Simulation summary

a Ga vacancy with added 2 H near the interface of amorphous SiO2 on amorphous InGaZnO4, 2.6 Å into the amorphous InGaZnO4 from interface 1
functional: HISS
remark: one site in one model; shallow levels aren't counted; includes a wider rearrangement of the stack
stable charge with the Fermi level at the VBM of amorphous InGaZnO4: 4 e
stable charge with the Fermi level at the CBM of amorphous InGaZnO4: -1 e